Within PBEsol, a neutral vacancy on the phosphorus sublattice (V_P) (site 1 of 2) in In6P2AsSb3 in Pmm2 (24-atom cell, from the pure elements) is found to have a formation energy of 1.8 eV.
CsMg4As3 in P4/mmm was studied in SevenNet-0 (machine-learned potential), where its cell volume per atom equals 28 Å³ per atom.
Within HSE06, MnFe2Ni3 in P4/mmm is found to have a density of states N(E) averaged over approximately EF ± 0.4 eV of 0.412 states/eV per atom, a spin polarization near EF of -50.25 % and a maximum local spin moment of 3.780 Bohr magnetons.
Within r²SCAN+D3(BJ)-ATM, MgBeSe2 in Cm is found to have a theoretical lowest direct bandgap of 3.514 eV.
Within r²SCAN+rVV10, an antimony dopant on an iridium site (Sb_Ir) in LaIrSiN in P4/nmm (1 in 8) is found to have an energy of substitution of 3.9 eV.
Within r²SCAN, a silicon dopant on a phosphorus site (Si_P) (next to 1 Al and 3 In) in InAl3P2As2 in R3m (1 in 8) (remark: doubtful: the moment doesn't fit the electron count, so bands are partly filled on this k-mesh) is found to have a theoretical width of the largest electronic gap close to EF of 0.964 eV and a theoretical energy separation between the highest filled and lowest empty states of 0.000 eV.
Within HSE06, Ca2Pd4Ga3Si in P-4m2 is found to have a density of states N(E) averaged over approximately EF ± 0.4 eV of 0.342 states/eV per atom.
Within HSE06, a selenium dopant on a sulfur site (Se_S) in Ti3AgS6 in P-31c (1 in 24) is found to have a density of states N(E) averaged over approximately EF ± 0.4 eV of 0.332 states/eV per atom.